Calculated properties

Formula; Symmetry; Theory; Remark; Result
trigonal Al6N5Sb; P3m1; PET-MAD-S 1.6 (machine-learned potential); -; "elastic constant C11 280.7 GPa; elastic constant C12 95.78 GPa; elastic constant C13 28.90 GPa; elastic constant C33 175.2 GPa; elastic constant C44 -14.06 GPa"
Ru; Im-3m; rev-vdW-DF2; doubtful: the cell is unstable against strain in DFT; "elastic constant C11 59.63 GPa; elastic constant C12 419.8 GPa; elastic constant C44 183.6 GPa"
Pb2SbCl; P3m1; PBE; -; "elastic constant C11 37.33 GPa; elastic constant C12 17.78 GPa; elastic constant C13 16.57 GPa; elastic constant C33 22.13 GPa; elastic constant C44 -2.03 GPa"
hexagonal Cd3Cs2P2Se; P6/mmm; PBE; doubtful: the cell is unstable against strain in DFT; "elastic constant C11 15.35 GPa; elastic constant C12 35.25 GPa; elastic constant C13 1.60 GPa; elastic constant C33 14.28 GPa; elastic constant C44 0.84 GPa"